Calculated properties

Within HSE06 hybrid DFT, Mg substituting for In in BaAuIn2Ge (I4mm) (1 in 10) is found to have an average DOS within approximately ±0.4 eV of the Fermi level of 0.286 states/eV per atom.

Hf_{Ti} in beta-Ti3Au (Pm-3n) (1 in every 24 substituted) was studied in r2SCAN+rVV10, where its average DOS within approximately ±0.4 eV of the Fermi level equals 0.983 states/eV per atom.

Au_{Ge}⁰ in rhombohedral Al4 Au1 Ge2 Sr1 (R-3m) (simulation box of 32 atoms) was studied in vdW-DF3-opt2, where its average DOS within approximately ±0.4 eV of the Fermi level equals 0.249 states/eV per atom.

hexagonal C2 In1 Si1 Zr4 (P-6m2) was studied in r2SCAN meta-GGA, where its average DOS within approximately ±0.4 eV of the Fermi level equals 0.343 states/eV per atom.

V2TiMoS8 (Pmm2) was studied in r2SCAN+D3(BJ)+SOC, where its average DOS within approximately ±0.4 eV of the Fermi level equals 0.374 states/eV per atom, its maximum local spin moment equals 0.922 μB and its max. abs. orbital moment on a single atom equals 0.007 μB.

hexagonal Co3 Mo2 Rh3 (P-6m2) was studied in HISS, where its average DOS within approximately ±0.4 eV of the Fermi level equals 0.374 states/eV per atom, its spin polarization near the Fermi level equals 11.61 % and its maximum local spin moment equals 2.116 μB.

BaAu2Al3 (C2/m) was studied in DFT (PBEsol), where its average DOS within approximately ±0.4 eV of the Fermi level equals 0.430 states/eV per atom.

Within r2SCAN meta-GGA, orthorhombic Ag1 Co2 Cu6 Ni6 (Fmm2) is found to have an average DOS within approximately ±0.4 eV of the Fermi level of 0.782 states/eV per atom, a spin polarization near the Fermi level of -61.07 %, a maximum local spin moment of 2.006 μB and an E_mix (ref. CoNi2Cu2 and AgNi2Cu2, both I4mm) of 26.46 meV per atom.

Zr substituting for Hf (site 3 of 3) in Hf3NbMo2N6 (R3) (1 in 12) was studied in AM05, where its average DOS within approximately ±0.4 eV of the Fermi level equals 0.285 states/eV per atom.

Sb substituting for Se (site 4 of 6) in a sheet of PdZrWSe6 (1 in 18) was studied in DFT (PBEsol), where its average DOS within approximately ±0.4 eV of the Fermi level equals 0.294 states/eV per atom.

Ti_{Sn}⁰ in hexagonal N1 Sc1 Sn1 Ti1 (P6_3mc) (simulation box of 32 atoms) was studied in LAK, where its average DOS within approximately ±0.4 eV of the Fermi level equals 0.500 states/eV per atom.

orthorhombic La2 Sb1 (Pnma) was studied in r2SCAN meta-GGA, where its average DOS within approximately ±0.4 eV of the Fermi level equals 1.032 states/eV per atom.

Within TASK, v_{W}⁰ in monoclinic O4 Ta1 W1 (Cm) (simulation box of 36 atoms) is found to have an average DOS within approximately ±0.4 eV of the Fermi level of 0.222 states/eV per atom.

A neutral Hf vacancy (site 1 of 2) in Hf2Zr2NbS10 (P3m1) (45-atom cell) was studied in HSE06+D3(BJ) (remark: doubtful: the cells may differ in a second way, such as a distortion that only some of them made, so their differences needn't come from the stated change), where its average DOS within approximately ±0.4 eV of the Fermi level equals 0.099 states/eV per atom.

rhombohedral Al1 Nb2 V3 (R-3m) was studied in DFT (PBEsol), where its average DOS within approximately ±0.4 eV of the Fermi level equals 1.091 states/eV per atom.

niobium gallium carbide MAX phase was studied in r2SCAN+D3(BJ), where its average DOS within approximately ±0.4 eV of the Fermi level equals 0.374 states/eV per atom.

Within HSE06 hybrid DFT, Zn_{i}⁰ in tetragonal Ni1 Pd1 Zn5 (P4/mmm) (simulation box of 28 atoms) is found to have an average DOS within approximately ±0.4 eV of the Fermi level of 0.265 states/eV per atom.

Ni substituting for Pd (next to 4 Ag and 8 Pd) in Pd6AuAg (P4/mmm) (1 in 24) was studied in r2SCAN meta-GGA, where its average DOS within approximately ±0.4 eV of the Fermi level equals 0.985 states/eV per atom, its spin polarization near the Fermi level equals -17.28 % and its maximum local spin moment equals 1.146 μB.

Within HSE06 hybrid DFT, v_{Al}⁰ (site 1 of 3) in tetragonal Ag1 Al6 (I4/mmm) (simulation box of 35 atoms) (remark: doubtful) is found to have an average DOS within approximately ±0.4 eV of the Fermi level of 0.277 states/eV per atom.

A neutral Ta vacancy (site 2 of 3) in Hf2Ta3VC6 (P3m1) (48-atom cell) was studied in WC, where its average DOS within approximately ±0.4 eV of the Fermi level equals 0.288 states/eV per atom.

Within r2SCAN meta-GGA, tetragonal Mo1 Ni1 Pd1 Pt1 (P4mm) is found to have an average DOS within approximately ±0.4 eV of the Fermi level of 0.840 states/eV per atom.

Sb_{Sn} (site 2 of 3) in tetragonal Ir5 Sn7 (I4mm) (1 in every 21 substituted) was studied in HSE06 hybrid DFT, where its average DOS within approximately ±0.4 eV of the Fermi level equals 0.259 states/eV per atom.

Within DFT-LDA, Co_{S}⁰ in rhombohedral Co1 S2 Te1 (R-3m) (simulation box of 28 atoms) is found to have an average DOS within approximately ±0.4 eV of the Fermi level of 0.554 states/eV per atom.

Within vdW-DF, Ta_{Nb}⁰ in orthorhombic N3 Nb1 Ta2 (Amm2) (simulation box of 30 atoms) is found to have an average DOS within approximately ±0.4 eV of the Fermi level of 0.092 states/eV per atom.

A neutral Mn-on-Pd antisite (site 1 of 4) in Sc2MnPd9 (P4/mmm) (24-atom cell) was studied in MGGAC, where its average DOS within approximately ±0.4 eV of the Fermi level equals 0.501 states/eV per atom, its spin polarization near the Fermi level equals 0.72 %, its M_tot per cell equals 14.29 μB and its maximum local spin moment equals 4.225 μB.

cubic Al32 Pd15 W1 (Im-3m) was studied in HSE03 (remark: doubtful), where its average DOS within approximately ±0.4 eV of the Fermi level equals 0.327 states/eV per atom.

Within OFR2, Cu7Zn (Fm-3m) is found to have an average DOS within approximately ±0.4 eV of the Fermi level of 0.292 states/eV per atom.

Sn substituting for Mn in MnAl (Pm-3m) (1 in 16) was studied in HSE06 hybrid DFT, where its average DOS within approximately ±0.4 eV of the Fermi level equals 0.340 states/eV per atom, its spin polarization near the Fermi level equals -47.09 % and its maximum local spin moment equals 4.093 μB.

orthorhombic Hf1 La1 Pt2 Sc1 (F222) was studied in optB88-vdW, where its average DOS within approximately ±0.4 eV of the Fermi level equals 0.862 states/eV per atom.

C_{N} (next to 6 Mo) in hexagonal Mo3 N4 Ti1 (P6_3/mmc) (C doping level: 12.5%) was studied in DFT-LDA, where its average DOS within approximately ±0.4 eV of the Fermi level equals 0.417 states/eV per atom.

Within r2SCAN meta-GGA, Ti substituting for Mn in MnCo2Ge (Fm-3m) (1 in 8) is found to have an average DOS within approximately ±0.4 eV of the Fermi level of 0.326 states/eV per atom, a spin polarization near the Fermi level of 63.15 %, a M_tot per cell of 37.07 μB and a maximum local spin moment of 3.321 μB.

Within r2SCAN+SOC, hexagonal C3 P1 Zr4 (P6_3/mmc) is found to have an average DOS within approximately ±0.4 eV of the Fermi level of 0.193 states/eV per atom.